DFT results

Formula  System  Functional  Remark  Energy barrier for polarization reversal [meV per formula unit]
Pca2₁ HfO2 with 6.25% Al on cation sites, compensated by vacancies on 1.56% of O sites  (001) film, -1% biaxial strain, one Hf30Al2O63 SQS, lowest-barrier unconstrained switching path found, 32 f.u.  HSE06 on r2SCAN+rVV10 geometries  not checked against measurements; the path passes a structure below both polar states  42.3